compound, space group, functional, result
Rb2TeI4, I4/mmm, HSE06, "calculated smallest direct band-gap energy Eg,dir 2.35 eV; calculated energy gap including spin-orbit interaction 2.22 eV; calculated Eg^dir (with SOC) 2.30 eV"
CoAuS2, No. 13, HSE06, "calculated smallest direct band-gap energy Eg,dir 0.78 eV; calculated energy gap including spin-orbit interaction 0.67 eV; calculated Eg^dir (with SOC) 0.69 eV"
MnN2Br2, No. 12, r²SCAN+rVV10, "calculated smallest direct band-gap energy Eg,dir 3.10 eV"
GaSBr, No. 29, HSE06, "calculated smallest direct band-gap energy Eg,dir 3.87 eV; calculated energy gap including spin-orbit interaction 3.75 eV; calculated Eg^dir (with SOC) 3.75 eV"